DFT results

Crystal, System, Method, Remark, P 2p core-level shift relative to the perfect crystal [eV]
InP, "(V_In–N_P) defect complex, charge -3, atom: P with 3 In at 2.52 to 2.53 Å, 2.2 Å from the defect", PBEsol ΔSCF on r2SCAN geometries, "such values missed their lab check, which had only other elements; one k-point can split like atoms by about 0.3 eV", -1.11
GaP, "(Si_Ga–Mg_Ga) defect complex, charge 0, atom: P with 1 Si at 2.24 Å, 2 Ga at 2.37 Å and 1 Mg at 2.50 Å, 2.2 Å from the defect", HSE06 ΔSCF on r2SCAN geometries, "such values missed their lab check, which had only other elements; one k-point can split like atoms by about 0.3 eV", -0.04